When a (110) slab of MnAl [#221] (film 10.3 angstroms in thickness) is calculated with optB86b-vdW, the work function φ is 4.70 eV.

When a (112̄0) slab of TaNb₂VN₄ [#187] (film 4.3 angstroms in thickness) is calculated with r2SCAN, the work function φ is 3.97 eV.

When a (100) slab of BaZnBiSb [#139] (film 11.3 angstroms in thickness) is calculated with PBEsol, the work function φ is 3.78 eV.

When the (100) surface of LaSc2Al2 [P4/mbm] (17.0 Å film) is calculated with GAM, the work function φ is 3.81 eV.

When a substitutional Cl impurity at the Te site (next to 2 Mn and 1 Ti) in a sheet of Ti₂MnTe₆ (1 of 18 replaced) is calculated with r2SCAN+rVV10, the work function φ is 5.12 eV.

When a (100) slab of Pd₃AsSe [#12] (film 15.3 angstroms in thickness) is calculated with LDA, the work function φ is 5.05 eV.

When a (010) slab of Sr₃Al₂Ge₂ [#71] (film 9.6 angstroms in thickness) is calculated with r2SCAN+rVV10, the work function φ is 3.34 eV.

We ran PBEsol on a (010) slab of LaYPt₂ [#38] (film 11.5 angstroms in thickness) and found that its work function φ is 3.23 eV.

When a (001) slab of MoPt₂ [#71] (film 8.3 angstroms in thickness) is calculated with LDA, the work function φ is 5.43 eV.

We ran HSE06 on an isolated sheet of SnMoSe₄ [#8] (layer count 4) and found that its work function φ is 5.68 eV.

We ran HSE06 on a (100) slab of ZrCuGa [#62] (film 6.5 angstroms in thickness) and found that its work function φ is 4.54 eV.

When a (001)-cut slab of ReTe₂ (thickness ≈ 13 Å, Se substituted for the outermost Te) is calculated with LDA, the work function φ is 5.07 eV.

When a (110) slab of Sr₄RhAg₂ [#12] (film 13.2 angstroms in thickness) is calculated with r2SCAN, the work function φ is 2.58 eV.

We ran r2SCAN on a (010) slab of SnGe₂Te₆ [#15] (film 12.3 angstroms in thickness) and found that its work function φ is 4.79 eV.

We ran MS0 on a (110)-cut slab of ScPt₂In (≈9-Å-thick layer) (remark: doubtful) and found that its work function φ is 4.17 eV.

When Br substituting for Te in a sheet of TaWS3Te (1 in 6) is calculated with mBEEF (remark: doubtful), the work function φ is 5.98 eV.

We ran BEEF-vdW on a (100) slab of Pd₈Al₂Sb [#12] (film 19.8 angstroms in thickness) and found that its work function φ is 4.74 eV.

We ran HSE12 on an isolated sheet of TiSnSe₄ [#12] (1L nanosheet) (remark: doubtful: the cells may differ in a second way, such as a distortion that only some of them made, so their differences needn't come from the stated change) and found that its work function φ is 6.15 eV.

When the (11-20) surface of NiAuIn2 [P-3m1] (8.3 Å film) is calculated with HISS, the work function φ is 4.27 eV.

We ran r2SCAN+rVV10 on a (112̄0) slab of LaCrAs₂ [#166] (film 8.0 angstroms in thickness) and found that its work function φ is 3.74 eV.

We ran HSE06 on a (100) slab of InTeS [#63] (film 7.8 angstroms in thickness) and found that its work function φ is 5.24 eV.

When the (100) surface of Sc2Cu2Sn [P4/mbm] (10.6 Å film) is calculated with r2SCAN, the work function φ is 3.50 eV.

When a (001)-cut slab of Ag₄Cu₅ (thickness ≈ 12 Å, indexed as {531} in the underlying cubic cell) is calculated with r2SCAN, the work function φ is 4.06 eV.

We ran PBEsol on a (110) slab of InNiBi [#216] (film 9.0 angstroms in thickness) and found that its work function φ is 4.27 eV.